Calculated properties

When a surface O atom (bonded to 2 Al, and to Ti of the adsorbate; 1.8 Å below the adsorbate-free surface's top heavy atom) beside intact adsorbed TiBr4 on amorphous Al2O3 with 7.2 OH per nm² (coverage 0.90 per nm²) is calculated with r2SCAN+rVV10 (remark: one small patch, and a learned potential made the glass; the surface is metastable, as it has a lower form; partly dissociated, with a bond stretched by over 18%; a bond of the surface opens), the minimum O–Al bond length is 1.85 Å, the longest O–Al bond length is 1.88 Å and the O–Ti bond length to the adsorbate is 2.04 Å.